Calculated properties

Q: What does DFT-PBE give for a Ca_Ba center in trigonal BaSb2O6 (space group #162) (1/6 substitution)?
A: The computed widest gap near the Fermi level is 2.836 eV and the computed gap between filled and empty levels is 2.836 eV.

Q: What does PW91 give for rhombohedral W4Cr (0001) (space group #166) (film 13.5 angstroms in thickness) (remark: doubtful: it includes the strain energy of another functional's geometry)?
A: The surface energy is 3.6 J/m².

Q: What does WC give for a V_Ru^0 center in CsCl-type TiRu (32-site supercell)?
A: The density of states within about 0.4 eV of the Fermi level is 0.389 states/eV per atom.

Task: estimate the AM05 result for monoclinic Cu2NiSn (010) (space group #11) (film 8.6 angstroms in thickness).
Answer: density of states within about 0.2 eV of the Fermi level 0.479 states/eV per atom